Calculated properties

pristine p(2×2)-reconstructed Si(100) with buckled dimers, surface Si atom (bonded to 3 Si, and to Si of the adsorbate; 0.3 Å below the adsorbate-free surface's top heavy atom) beside reacted SiHCl3 (split into Cl2HSi (on Si) and Cl (on Si)), coverage 0.85 per nm²
functional: r2SCAN ΔSCF on r2SCAN+rVV10 geometries
remark: its lab check passed, but had no case like this; other products may be lower
Si 2p3/2 core-electron binding energy (CEBE) from the adsorbate-free substrate's vacuum level on a scale anchored to one measured line: 104.45 eV
Si 2p3/2 chemical shift referenced to the substrate's own Si 2p3/2 line: 0.21 eV
Si 2p3/2 CLS in the initial-state approximation, relative to the substrate peak: 0.10 eV
Si 2p3/2 final-state shift vs. the substrate line: 0.11 eV

dried amorphous SiO2, with strained, exposed Si and 1.4 free OH per nm², surface Si atom (bonded to 4 O, and to N of the adsorbate; 1.5 Å below the adsorbate-free surface's top heavy atom) beside intact adsorbed NH3, coverage 0.69 per nm²
functional: r2SCAN ΔSCF on r2SCAN+rVV10 geometries
remark: its lab check passed, but had no case like this; one small patch, and a learned potential made the glass; the surface is metastable, as it has a lower form
Si 2p3/2 core-electron binding energy (CEBE) from the adsorbate-free substrate's vacuum level on a scale anchored to one measured line: 109.43 eV
Si 2p3/2 chemical shift referenced to the substrate's own Si 2p3/2 line: 0.62 eV
Si 2p3/2 CLS in the initial-state approximation, relative to the substrate peak: 0.78 eV
Si 2p3/2 final-state shift vs. the substrate line: -0.16 eV